Calculated properties

hydroxylated α-cristobalite SiO₂(101) (single silanols, 4.9 OH/nm²), band of the O-H stretch of weakly hydrogen-bonded OH bonded to Si (one mode per cell) at the reacting site before the step O-MoCl4* + N2H4 → O-MoCl3(NHNH2)* + HCl (earlier: MoCl5 binds at O-H and loses Cl as HCl), in-plane cell area of 1.6 nm² by DFT (PBEsol) -> mean bond length ⟨r⟩ of the stretching bonds 0.984 angstrom
rock salt GaN with Fe on 8.33% of the cation sites, stress-free, one quasi-random Ga44Fe4N48 cell by r2SCAN+rVV10 (remark: this method missed its lab check; an electronic state is unsure) -> total energy relative to the wurtzite structure 823.8 meV per formula unit
β-Ga2O3 (C2/m) with Re on 8.33% of the Ga sites (3.2×10²¹ cm⁻³), periodic array of neutral dopants, site beside 6 O, at the undoped r2SCAN lattice, no spin-orbit coupling by LAK on r2SCAN geometries (remark: the same calculation in HSE06 missed its lab check; dopant states pin the Fermi level, so the carrier count is an estimate) -> calculated change in the gap between the host-like VBM and CBM on doping 0.254 eV
clean (001) surface of monoclinic ZrO₂, ordered monolayer of the amine C8H19N (R-NH2 → RNH2*, R = octyl), Γ = 2.48 molecules nm⁻², 2/cell by rev-vdW-DF2 (remark: not checked against measurements; the surface may rebuild to a lower form; includes a rearrangement of the surface) -> monolayer formation energy per molecule from the uncoated substrate and the vapor (negative values favorable) -2.12 eV, reaction energy per unit area relative to the uncoated surface and gas-phase molecules (negative = favorable) -5.3 eV/nm²
the aqueous cleavage of the Si-Ge bond of Si(GeH3)(OH)2-GeH3 (a cluster model of SiGe) by water, 6 further explicit waters, in pure water, associative path by LC-ωPBE-D3(BJ)/SMD//B3LYP-D4 (remark: this method missed its lab check; in ωB97M-V/SMD it lies below a neighboring minimum, so is no barrier from that side) -> Gibbs free energy of TS3 (H transfer) relative to the separated reactants at 25 °C 49.8 kJ/mol
Pd3 cluster on Rh(111), lowest-energy flat-lying configuration by DFT (PBEsol) -> minimum Pd-Pd interatomic distance in the cluster 2.71 angstrom, d_min(Rh_surf) 2.60 angstrom, Bader net charge on the supported cluster (positive = electron-deficient) -0.12 e, net spin magnetisation of the cluster by Hirshfeld partitioning 0.0 μB, cluster–substrate binding energy excluding the relaxation of the detached cluster (positive = bound) 8.11 eV
perovskite SrHfO3 with 1 Ce for Hf in 8 formula units, stress-free, space group P-1 by HSE06 on r2SCAN+rVV10 geometries (remark: not checked against measurements) -> calculated energy gap 4.62 eV
MoH2(NH3)Cp2 adsorbed on Mo/N-terminated β-Mo2N(001) by rev-vdW-DF2 (remark: an adsorbate's ring lies on the surface, and has nearly left its metal) -> nearest-neighbor distance from adsorbate Mo to surface Mo 2.63 angstrom, shortest C–Mo bond length between adsorbate and surface 2.31 angstrom, shortest H–Mo bond length between adsorbate and surface 1.85 angstrom, longest C–C bond in the adsorbed species 1.50 angstrom, maximum Mo-C bond length within the adsorbate 2.63 angstrom, maximum Mo-H bond length within the adsorbate 1.89 angstrom
O vacancy with added 2 H near the interface of amorphous Al2O3 on ZnO(11-20), z = 0.5 Å into ZnO, with z = 0 at interface 1 by DFT (r2SCAN) (remark: one site in one model; a metastable level in HSE06; the passivant doesn't stay bonded at the defect; a nearby site is lower; a lower state of another sort isn't counted; the same calculation in HSE06 missed its lab check) -> Fermi level position above the ZnO VBM where the stable charge state changes between +4 and +3 1.00 eV
the gas-phase protolysis WO2Cl2 + CH3CH(CH3)OH → WO2(CH3CH(CH3)O)Cl + HCl by PW6B95-D3(BJ)//ωB97X-D3(BJ) (remark: the same calculation in ωB97M-V missed its lab check on transition metals' reaction enthalpies) -> 298 K reaction enthalpy -9.3 kJ/mol
a-InGaZnO (In:Ga:Zn = 4:1:1), O atom (bonded to 4 In; 3.61 Å from the defect) at an O vacancy holding one H (charge -1; as H on metal; the missing O was bonded to 4 In; nearest metals In at 1.6 Å, In at 2.0 Å, In at 2.3 Å, In at 2.7 Å and In at 3.8 Å) by DFT (r2SCAN) (remark: such values missed their lab check; a learned potential made the glass; it may ionize in a larger cell; metals trap two of the electrons, and in HSE06 such forms are almost never as stable as charge +1) -> ¹⁷O quadrupolar coupling constant C_Q -2.81 MHz, EFG asymmetry parameter η 0.32
zinc-blende BP in F-43m, Nb on B's site by G0W0 from r2SCAN + r2SCAN relaxation energies (remark: less sure for a partly filled d or f shell; a charge may not be stable; not converged with the cell's size; not checked against measurements) -> trap level E_t − E_v (+/2+) 0.54 eV
gas-phase formation of GeH₃PH₂ and H₂ from GeH₄ and PH₃ by protonolysis by r2SCAN-D4//ωB97X-D3(BJ) (remark: the same calculation in ωB97M-V missed its lab check on activation energies) -> H(TS) − H(separated reactants) at 298 K on the singlet (S = 0) surface 225.1 kJ/mol
rhombohedral TiBaO₃ in R3m, La on the Ti site, growth conditions chosen to minimise the dopant's formation energy, chemical potentials of -7.53 eV (La) and -8.9 eV (Ti) referenced to the elements by r2SCAN with HSE06 band edges (remark: not checked against measurements) -> formation energy (charge +1, Fermi level at VBM) 1.73 eV
gas-phase ligand-exchange TS for HfH(CH₃O)₃ + AlH₃ → HfH₂(CH₃O)₂ + AlH₂(CH₃O), on the singlet surface by ωB97X-D3(BJ) -> absolute value of the imaginary frequency 306 cm-1, d(Hf–Al) of the additional bond between the reactants 2.84 angstrom, Hf-Al Mayer bond order (extra bond between the reactants) 0.31, d(H–Al) of the additional bond between the reactants 1.66 angstrom, H-Al Mayer bond order (extra bond between the reactants) 0.65, overall charge on the first reactant's atoms by Hirshfeld (stockholder) partitioning 0.16 e
MgO in Fm-3m, Li on Mg's site next to N on O's site, in its lowest form at each charge by hybrid DFT (HSE06) (remark: the supercell may bias an open shell's anisotropy; not checked against measurements) -> ΔE_form at ε_vol = -1.5% (hydrostatic), q = +3, E_F at VBM 235 meV, ΔE_form at ε_vol = +1.5% (hydrostatic), q = +3, E_F at VBM -238 meV, change in defect formation energy at -2% biaxial strain in the (001) plane, most favorable orientation, charge state +3, Fermi level at the VBM 534 meV, change in defect formation energy at +2% biaxial strain in the (001) plane, most favorable orientation, charge state +3, Fermi level at the VBM -410 meV, ΔE_form (-1% strain, uniaxial stress ∥ [110], q = +3, E_F at VBM, most stable orientation) 135 meV, ΔE_form (+1% strain, uniaxial stress ∥ [110], q = +3, E_F at VBM, most stable orientation) -46 meV